Relaxed structures from a DFT study of interstitial H near the interface of Al2O3 on Ge(001)

They can include metastable forms and reference structures, such as a clean host or a free molecule. Learned potentials proposed many of the starting structures, and made any amorphous part.

A periodic cell (Al52Ge96H5O90, charge -1), relaxed in HSE06:
243
Lattice="11.3521 0 0 0 11.3521 0 0.9681 0.4424 29.8057" pbc="T T T"
O 8.535 8.753 0.072
Ge 5.029 10.563 0.446
Ge 2.07 1.967 0.52
Ge 4.396 4.241 0.467
Ge 7.479 1.429 0.676
Ge 10.618 4.884 0.748
Ge 1.09 6.558 0.803
Ge 7.479 7.457 0.815
Ge 9.886 9.716 0.855
Ge 3.366 0.327 1.892
Ge 5.986 2.949 1.903
Ge 0.332 3.047 1.935
Ge 3.097 5.756 1.946
Ge 5.866 8.806 1.995
Ge 8.865 5.869 2.097
Ge 0.257 8.49 2.061
Ge 8.8 0.083 2.174
Ge 1.778 10.131 3.216
Ge 4.495 7.26 3.335
Ge 10.315 1.561 3.387
Ge 7.36 4.416 3.361
Ge 4.664 1.605 3.493
Ge 1.797 4.323 3.467
Ge 7.376 10.016 3.541
Ge 10.215 7.242 3.616
Ge 0.394 0.142 4.779
Ge 8.832 2.986 4.774
Ge 5.964 5.86 4.781
Ge 3.113 8.695 4.758
Ge 6.022 0.147 4.904
Ge 3.202 2.958 4.905
Ge 0.351 5.762 4.865
Ge 8.809 8.661 4.975
Ge 10.259 4.365 6.246
Ge 1.735 7.255 6.238
Ge 4.559 10.065 6.23
Ge 1.777 1.525 6.282
Ge 7.462 1.575 6.275
Ge 4.599 4.435 6.264
Ge 7.38 7.208 6.299
Ge 10.293 10.114 6.26
Ge 8.887 0.167 7.7
Ge 0.33 2.957 7.665
Ge 6.023 2.997 7.672
Ge 3.168 5.847 7.667
Ge 8.853 5.791 7.664
Ge 0.321 8.656 7.674
Ge 5.973 8.669 7.67
Ge 3.19 11.461 7.692
Ge 4.609 1.555 9.101
Ge 10.316 1.557 9.13
Ge 1.748 4.399 9.084
Ge 7.468 4.379 9.09
Ge 10.249 7.226 9.104
Ge 4.572 7.262 9.091
Ge 1.763 10.051 9.084
Ge 7.417 10.085 9.087
Ge 6.048 5.849 10.426
Ge 6.037 0.158 10.55
Ge 3.145 2.945 10.508
Ge 8.878 2.963 10.518
Ge 11.687 5.811 10.53
Ge 3.147 8.647 10.521
Ge 8.826 8.66 10.512
Ge 0.421 11.497 10.512
Ge 4.645 4.412 11.773
Ge 7.395 7.223 11.938
Ge 4.53 10.101 11.915
Ge 10.304 10.099 11.853
Ge 1.803 1.509 12.044
Ge 7.525 1.545 11.977
Ge 10.312 4.336 11.956
Ge 1.736 7.247 11.975
Ge 6.066 3.073 13.219
Ge 3.239 5.753 13.231
Ge 8.859 5.775 13.3
Ge 5.922 8.678 13.294
Ge 11.632 8.72 13.35
Ge 9.05 11.519 13.375
Ge 11.638 2.856 13.453
Ge 3.236 11.445 13.522
H 5.078 2.197 14.012
Ge 7.445 10.111 14.544
Ge 1.956 4.227 14.645
Ge 4.464 7.247 14.728
Ge 10.224 7.245 14.681
Ge 7.452 4.39 14.751
Ge 1.604 10.155 14.891
Ge 10.136 1.673 15.129
Ge 11.836 5.796 15.787
Ge 4.147 0.396 15.856
Ge 6.579 0.505 15.972
Ge 6.226 6.092 15.975
Ge 8.578 8.549 16.006
Ge 2.724 8.352 16.145
Ge 3.163 2.603 16.2
Ge 7.895 2.57 16.346
Ge 11.889 0.464 16.566
O 7.442 7.253 16.656
O 1.468 7.035 16.8
H 11.093 5.108 16.953
O 1.617 1.994 17.119
O 6.337 3.179 17.368
O 9.1 9.437 17.382
H 6.918 11.318 17.36
O 3.538 8.932 17.534
O 3.541 3.531 17.688
O 5.755 5.856 17.707
O 8.674 2.396 18.03
O 11.66 10.999 18.07
O 6.442 9.139 18.198
Al 5.195 4.233 18.392
Al 6.581 7.34 18.534
Al 1.779 3.19 18.566
Al 0.934 6.757 18.554
Al 4.756 9.139 18.698
O 1.653 5.112 18.804
Al 7.001 2.413 18.936
O 11.355 3.099 19.011
Al 8.315 9.359 18.969
O 5.739 1.268 19.169
O 1.187 8.317 19.174
O 10.699 6.21 19.32
O 8.111 7.569 19.389
Al 11.644 9.783 19.357
Al 9.815 2.254 19.519
O 5.069 7.664 19.605
O 6.555 3.933 19.742
O 4.328 4.802 19.832
O 10.015 9.176 19.845
O 4.418 10.386 19.904
Al 11.134 4.598 20.046
O 7.673 10.651 20.025
O 2.441 3.04 20.227
Al 5.989 11.291 20.17
O 8.068 1.88 20.305
Al 2.663 4.942 20.321
Al 9.748 7.444 20.318
O 10.228 0.721 20.545
O 9.694 3.761 20.681
O 1.323 10.695 20.679
Al 5.572 4.431 21.131
O 2.915 6.586 21.086
Al 3.063 10.476 21.066
Al 8.512 0.318 21.312
O 1.01 4.986 21.277
Al 4.494 7.488 21.27
Al 11.59 0.446 21.628
Al 8.322 3.123 21.564
O 5.606 6.118 21.728
O 11.121 7.387 21.712
O 8.736 6.976 21.816
Al 2.693 2.399 21.856
Al 1.351 6.628 21.911
O 3.413 0.656 21.994
O 3.486 8.998 21.996
O 6.219 11.512 21.955
O 4.529 3.29 22.053
O 6.211 8.503 22.122
O 0.94 1.892 22.315
O 7.208 4.215 22.337
Al 7.035 6.971 22.282
O 8.742 1.682 22.541
O 8.465 10.35 22.655
Al 4.875 0.603 23.03
Al 10 7.105 23.046
Al 6.729 9.877 23.084
O 11.244 10.893 23.138
O 2.547 3.249 23.488
O 1.663 6.718 23.575
Al 3.836 9.074 23.747
Al 4.268 3.455 23.798
Al 9.728 10.254 23.939
O 5.088 10.388 23.852
Al 0.869 2.69 24.029
O 7.361 6.436 23.953
Al 7.077 4.581 24.093
Al 8.835 1.837 24.249
O 10.346 5.791 24.227
O 9.97 8.463 24.164
O 4.805 1.824 24.291
O 10.267 2.889 24.402
O 4.4 7.604 24.388
O 5.27 4.768 24.522
Al 1.023 10.914 24.539
O 7.347 2.757 24.559
O 2.567 10.026 24.625
Al 12.091 5.929 24.713
O 7.111 9.123 24.822
O 1.292 1.234 25.035
O 9.01 11.573 24.967
O 0.838 4.241 25.163
Al 9.91 4.389 25.371
Al 4.878 6.343 25.428
Al 7.616 7.475 25.36
O 11.205 10.063 25.569
O 8.133 4.7 25.658
Al 10.693 8.262 25.92
Al 5.159 1.467 26.031
O 11.995 6.987 26.129
O 6.563 11.731 26.158
Al 7.287 3.227 26.31
Al 6.399 9.979 26.253
Al 3.223 10.154 26.347
O 3.7 0.589 26.442
O 9.019 7.643 26.395
O 6.318 6.888 26.461
Al 2.098 1.446 26.729
O 2.736 3.104 26.652
O 3.748 5.88 26.712
Al 8.382 11.675 26.703
O 5.646 2.965 26.804
O 8.493 2.138 26.901
Al 0.885 3.84 26.938
O 4.856 9.613 26.937
O 10.426 4.047 27.028
O 2.737 8.515 26.951
O 1.677 10.982 27.207
Al 2.124 6.843 27.255
O 7.895 9.967 27.305
Al 11.25 10.571 27.415
O 11.917 2.168 27.468
O 9.97 11.74 27.55
Al 3.424 4.359 27.608
O 10.685 8.91 27.634
Al 10.121 2.27 27.746
O 1.744 5.096 27.845
Al 8.959 8.672 27.924
Al 6.382 6.834 28.268
Al 3.866 8.623 28.412
O 6.244 5.205 28.874
O 7.988 7.477 28.895
H 5.556 10.495 28.907
O 2.578 1.372 29.004
O 2.538 7.327 28.958
O 5.231 7.799 29.045
Al 2.122 11.052 28.973
H 11.004 5.033 29.185
O 11.761 10.785 29.278
O 9.596 2.589 29.409
O 3.947 3.784 29.356
O 3.283 9.932 29.426
O 7.313 0.743 29.694

A periodic cell (Al52Ge96H5O90, charge -1), relaxed in HSE06:
243
Lattice="11.3521 0 0 0 11.3521 0 0.9681 0.4424 29.8057" pbc="T T T"
O 8.53 8.746 0.071
Ge 5.013 10.569 0.441
Ge 2.055 1.963 0.527
Ge 4.385 4.239 0.483
Ge 7.463 1.429 0.672
Ge 10.599 4.887 0.747
Ge 1.075 6.555 0.81
Ge 7.467 7.456 0.821
Ge 9.875 9.713 0.863
Ge 3.349 0.324 1.898
Ge 5.97 2.942 1.912
Ge 0.305 3.045 1.933
Ge 3.074 5.75 1.96
Ge 5.843 8.807 1.988
Ge 8.845 5.864 2.103
Ge 0.236 8.483 2.073
Ge 8.773 0.08 2.174
Ge 1.754 10.13 3.22
Ge 4.469 7.265 3.334
Ge 10.28 1.564 3.387
Ge 7.335 4.414 3.366
Ge 4.636 1.606 3.503
Ge 1.762 4.319 3.475
Ge 7.345 10.017 3.544
Ge 10.187 7.24 3.626
Ge 0.359 0.14 4.77
Ge 8.799 2.985 4.785
Ge 5.932 5.861 4.775
Ge 3.081 8.691 4.764
Ge 5.987 0.144 4.912
Ge 3.162 2.953 4.912
Ge 0.312 5.755 4.879
Ge 8.771 8.657 4.98
Ge 1.697 7.253 6.246
Ge 4.519 10.063 6.239
Ge 1.718 1.528 6.282
Ge 7.42 1.576 6.284
Ge 4.562 4.439 6.256
Ge 10.212 4.368 6.267
Ge 7.341 7.198 6.302
Ge 10.258 10.116 6.254
Ge 8.863 0.175 7.695
Ge 0.267 2.947 7.683
Ge 5.988 3.023 7.673
Ge 3.127 5.836 7.67
Ge 8.79 5.779 7.691
Ge 0.271 8.652 7.677
Ge 5.932 8.654 7.67
Ge 3.127 11.462 7.681
Ge 4.55 1.567 9.06
Ge 7.444 4.344 9.143
Ge 1.695 4.396 9.089
Ge 4.532 7.247 9.097
Ge 10.2 7.22 9.115
Ge 1.705 10.055 9.086
Ge 7.394 10.075 9.057
Ge 10.209 1.602 9.166
Ge 6.002 5.83 10.443
Ge 11.677 0.156 10.482
Ge 3.094 2.941 10.508
Ge 11.62 5.789 10.548
Ge 3.084 8.628 10.506
Ge 8.779 8.657 10.532
Ge 5.973 11.498 10.459
Ge 8.664 2.817 10.659
Ge 4.55 4.431 11.805
Ge 4.508 10.076 11.843
Ge 10.2 4.295 11.912
Ge 10.253 10.118 11.877
Ge 1.683 1.528 12.006
Ge 7.35 7.21 11.957
Ge 1.673 7.257 11.971
Ge 7.154 1.296 12.295
H 6.18 0.325 13.232
Ge 3.163 5.789 13.248
Ge 5.891 3.125 13.341
Ge 8.844 5.774 13.312
Ge 5.881 8.682 13.293
Ge 11.631 8.768 13.348
Ge 11.55 2.885 13.45
Ge 3.155 11.441 13.377
Ge 9.022 11.481 13.463
Ge 1.812 4.31 14.646
Ge 7.375 10.084 14.61
Ge 4.663 1.5 14.717
Ge 4.489 7.21 14.739
Ge 10.192 7.31 14.684
Ge 7.456 4.345 14.785
Ge 1.659 10.163 14.907
Ge 10.161 1.616 15.156
Ge 11.783 5.897 15.817
Ge 6.471 0.507 15.971
Ge 6.268 6.065 16.006
Ge 8.555 8.565 16.045
Ge 3.111 2.776 16.113
Ge 2.796 8.363 16.144
Ge 7.964 2.477 16.352
Ge 0.592 0.437 16.57
O 7.465 7.237 16.712
O 1.513 7.071 16.816
H 11.062 5.229 17.006
O 1.77 1.905 17.105
O 6.375 3.143 17.382
O 9.111 9.474 17.399
H 5.99 11.528 17.373
O 3.6 9.113 17.468
O 3.572 3.547 17.656
O 5.77 5.849 17.729
O 8.712 2.342 18.047
O 11.717 10.985 18.08
O 6.487 9.158 18.22
Al 5.248 4.218 18.394
Al 6.61 7.348 18.543
Al 1.849 3.144 18.568
Al 0.985 6.755 18.569
Al 4.792 9.174 18.689
O 1.681 5.091 18.812
Al 7.05 2.41 18.959
O 11.417 3.061 18.98
Al 8.352 9.362 18.995
O 5.787 1.274 19.233
O 1.259 8.314 19.192
O 10.749 6.206 19.328
O 8.139 7.572 19.409
Al 11.697 9.772 19.374
Al 9.868 2.228 19.524
O 5.065 7.678 19.578
O 6.609 3.941 19.742
O 4.366 4.769 19.83
O 10.066 9.16 19.848
O 4.462 10.391 19.928
Al 11.206 4.579 20.019
O 7.717 10.652 20.054
O 2.49 3.011 20.228
Al 6.033 11.285 20.216
O 8.12 1.881 20.327
Al 2.707 4.923 20.326
Al 9.788 7.431 20.328
O 10.275 0.704 20.554
O 9.766 3.743 20.667
O 1.365 10.688 20.694
Al 5.619 4.422 21.132
O 2.956 6.568 21.086
Al 3.103 10.47 21.085
Al 8.563 0.316 21.336
O 1.06 4.96 21.278
Al 4.525 7.488 21.259
Al 11.631 0.436 21.646
Al 8.394 3.124 21.577
O 5.651 6.121 21.7
O 11.165 7.367 21.72
O 8.777 6.97 21.823
Al 2.731 2.388 21.87
Al 1.392 6.603 21.919
O 3.451 0.647 22.014
O 3.519 8.986 22.005
O 6.258 11.503 21.995
O 4.57 3.292 22.064
O 6.248 8.504 22.118
O 0.978 1.886 22.326
O 7.264 4.216 22.334
Al 7.073 6.971 22.28
O 8.805 1.68 22.556
O 8.506 10.342 22.67
Al 4.905 0.589 23.059
Al 10.039 7.097 23.054
Al 6.764 9.87 23.098
O 11.28 10.886 23.152
O 2.583 3.242 23.498
O 1.705 6.692 23.582
Al 4.304 3.448 23.808
Al 3.86 9.059 23.76
O 5.113 10.37 23.87
Al 0.904 2.684 24.045
O 7.388 6.433 23.953
Al 9.764 10.246 23.958
Al 7.111 4.579 24.09
O 10.379 5.781 24.232
O 10.006 8.453 24.172
O 4.829 1.816 24.31
Al 8.867 1.832 24.268
O 10.299 2.886 24.416
O 4.427 7.589 24.394
O 5.303 4.763 24.526
O 7.373 2.754 24.553
O 2.591 10.016 24.637
Al 1.05 10.909 24.559
Al 12.123 5.919 24.723
O 7.138 9.112 24.829
O 9.033 11.564 24.977
O 1.32 1.229 25.053
O 0.871 4.233 25.175
Al 9.934 4.386 25.379
Al 4.898 6.331 25.439
Al 7.636 7.462 25.368
O 11.219 10.061 25.578
O 8.157 4.697 25.658
Al 10.712 8.253 25.931
Al 5.178 1.457 26.051
O 12.017 6.982 26.133
O 6.583 11.721 26.165
Al 7.308 3.222 26.305
Al 6.418 9.968 26.259
O 9.04 7.633 26.402
Al 3.244 10.146 26.361
O 3.718 0.581 26.462
O 6.337 6.875 26.468
O 2.753 3.097 26.676
O 3.762 5.872 26.72
Al 8.399 11.665 26.71
Al 2.118 1.439 26.76
O 5.674 2.956 26.81
O 8.52 2.132 26.882
O 4.876 9.602 26.942
Al 0.902 3.833 26.951
O 10.445 4.047 27.036
O 2.755 8.508 26.962
O 1.689 10.971 27.219
Al 2.138 6.838 27.266
O 7.914 9.956 27.31
Al 11.261 10.565 27.428
O 11.927 2.163 27.48
Al 3.432 4.359 27.628
O 10.702 8.902 27.642
O 9.98 11.733 27.565
Al 10.132 2.266 27.753
O 1.754 5.095 27.856
Al 8.974 8.661 27.935
Al 6.388 6.824 28.277
Al 3.874 8.613 28.428
O 6.23 5.198 28.885
O 7.994 7.464 28.898
H 5.541 10.509 28.898
O 2.584 1.362 29.004
O 2.543 7.322 28.969
Al 2.127 11.04 28.987
O 5.243 7.794 29.055
H 10.988 5.045 29.179
O 11.766 10.778 29.291
O 9.581 2.591 29.406
O 3.942 3.778 29.37
O 3.291 9.923 29.439
O 7.296 0.749 29.683
